DFT results

| crystal | case | theory | remark | core-level C 1s binding energy (from the vacuum level of the adsorbate-free surface, calibrated to one measured line) [eV] |
|---|---|---|---|---|
| α-cristobalite SiO₂(101) with 4.9 Q³ silanols/nm² | C atom (in C6H15HfN2; bonded to 2 H, N and C) of the adsorbed product of the step O-Hf(NEtMe)3* → O-Hf(NEtMe)(NMeCHMe)* + HNEtMe (earlier: Hf(NEtMe)4 binds at O-H and loses NEtMe as HNEtMe), coverage = 0.61/nm2 | r2SCAN ΔSCF on r2SCAN+rVV10 geometries | its lab check passed, but had no case like this; the product may have lower forms | 290.79 |